First-principles data

Crystal, Space group, Theory, Result
U₃PbRb₂O₁₂, R-3m, r2SCAN meta-GGA, density of states effective mass for electrons 3.9 m0; effective DOS Nc (T = 300 K) 2e+20 cm^-3; ΔE to next CB 0.01 eV; hole effective mass mh* 2.4 m0; density of states effective mass of holes 7.5 m0; effective DOS Nv (T = 300 K) 5.2e+20 cm^-3
HfCdLi₂F₈, I-4, r2SCAN meta-GGA, density of states effective mass for electrons 0.74 m0; effective DOS Nc (T = 300 K) 1.6e+19 cm^-3; ΔE to next CB 1.01 eV; hole effective mass mh* 17 m0; density of states effective mass of holes 37 m0; effective DOS Nv (T = 300 K) 5.7e+21 cm^-3
C₇H₇N₃O₃, Pmn2₁, r2SCAN+rVV10, density of states effective mass for electrons 12 m0; effective DOS Nc (T = 300 K) 1e+21 cm^-3; ΔE to next CB 0.00 eV; hole effective mass mh* 47 m0; density of states effective mass of holes 27 m0; effective DOS Nv (T = 300 K) 3.6e+21 cm^-3
IrI₃, R-3, r2SCAN+rVV10, density of states effective mass for electrons 7.9 m0; effective DOS Nc (T = 300 K) 5.5e+20 cm^-3; ΔE to next CB 0.00 eV; hole effective mass mh* 1.5 m0; density of states effective mass of holes 4.6 m0; effective DOS Nv (T = 300 K) 2.5e+20 cm^-3
Tl₂SeO₄, P2₁2₁2₁, r2SCAN meta-GGA, density of states effective mass for electrons 2.1 m0; effective DOS Nc (T = 300 K) 7.8e+19 cm^-3; ΔE to next CB 0.00 eV; hole effective mass mh* 3.0 m0; density of states effective mass of holes 6.3 m0; effective DOS Nv (T = 300 K) 3.9e+20 cm^-3
Cs2HgH2Br6, C2/m, r2SCAN+rVV10, density of states effective mass for electrons 0.50 m0; effective DOS Nc (T = 300 K) 8.8e+18 cm^-3; ΔE to next CB 1.90 eV; hole effective mass mh* 1.6 m0; density of states effective mass of holes 2.9 m0; effective DOS Nv (T = 300 K) 1.2e+20 cm^-3
NaEuSe₂O₈, P-1, r2SCAN meta-GGA, density of states effective mass for electrons 13 m0; effective DOS Nc (T = 300 K) 1.2e+21 cm^-3; splitting between the lowest CB and the next like-spin CB 0.00 eV; separation between the spin-up and spin-down conduction band minima 3.93 eV; hole effective mass mh* 11 m0; density of states effective mass of holes 9.8 m0
TiSrF₅, P2₁/c, r2SCAN+U, density of states effective mass for electrons 29 m0; effective DOS Nc (T = 300 K) 4e+21 cm^-3; splitting between the lowest CB and the next like-spin CB 0.00 eV; density of states effective mass of holes 29 m0; effective DOS Nv (T = 300 K) 4e+21 cm^-3; valence-band separation Ev1 − Ev2 within the VBM spin channel 0.00 eV
NpY₂K₂Se₆, C2/m, r2SCAN+rVV10, density of states effective mass for electrons 6.4 m0; effective DOS Nc (T = 300 K) 4.1e+20 cm^-3; splitting between the lowest CB and the next like-spin CB 0.00 eV; hole effective mass mh* 6.9 m0; density of states effective mass of holes 9.1 m0; effective DOS Nv (T = 300 K) 6.9e+20 cm^-3
OsNiF₆, R-3, r2SCAN+U, density of states effective mass for electrons 14 m0; effective DOS Nc (T = 300 K) 1.4e+21 cm^-3; splitting between the lowest CB and the next like-spin CB 0.01 eV; hole effective mass mh* 11 m0; density of states effective mass of holes 17 m0; effective DOS Nv (T = 300 K) 1.7e+21 cm^-3
C14H14S2, P21/c, r2SCAN+rVV10, density of states effective mass for electrons 3.0 m0; effective DOS Nc (T = 300 K) 1.3e+20 cm^-3; ΔE to next CB 0.00 eV; hole effective mass mh* 3.4 m0; density of states effective mass of holes 5.1 m0; effective DOS Nv (T = 300 K) 2.8e+20 cm^-3
AcMo3(BO3)4, R32, r2SCAN+U, density of states effective mass for electrons 12 m0; effective DOS Nc (T = 300 K) 9.9e+20 cm^-3; splitting between the lowest CB and the next like-spin CB 0.04 eV; hole effective mass mh* 12 m0; density of states effective mass of holes 8.8 m0; effective DOS Nv (T = 300 K) 6.6e+20 cm^-3